First-principles data

crystal	symmetry	system	functional	density of states within about 0.4 eV of the Fermi energy [states/eV per atom]	degree of spin polarisation around E_F [%]	highest spin magnetic moment among all atomic sites [Bohr magnetons]
LaFe3Si2	P6/mmm	spins ferromagnetic	PW91	1.018	-55.71	1.328